Calculations on rutile GeO2 (under +4.5% shear between [001] and [110]) with B3LYP yield a calculated band gap of 3.64 eV. In the lab, unstrained GeO2 (rutile, P42/mnm) shows a band gap of 4.68 eV.
Calculations on Ga3 Ru2 (space group #139) with MACE-MPA-0 (machine-learned potential) yield a volume of 14.2 Å³ per atom.
Calculations on Sc2InAl3N6 (space group P-3m1) (-0.8% biaxial strain in the (0001) plane) with r²SCAN yield a volume of 9.9 Å³ per atom.
With GGA-PBEsol, we obtain for Ga2 Ge3 La4 Si3 (space group #5) a density of states within about 0.4 eV of the Fermi level of 0.430 states/eV per atom.
With MS1, we obtain for C1 Si1 Zr2 (space group #31) an energy of formation of -0.47 eV per atom.
With r2SCAN+SOC, we obtain for Ga1 In3 N2 Sb2 (space group #12) a density of states within about 0.2 eV of the Fermi level of 0.193 states/eV per atom.
With SevenNet-l3i5 (machine-learned potential), we obtain for Cl6 Cs2 Li1 Tl1 (space group #225) (ε_biax = +0.5% in the (001) plane) an energy relative to the unstrained cell of 0.089 meV/atom and a mean in-plane stress, positive in tension of 0.096 GPa.
Calculations on Zr3ScCd4 (space group I4mm) with r²SCAN (remark: without LO-TO splitting) yield a top optical phonon of 227 cm⁻¹.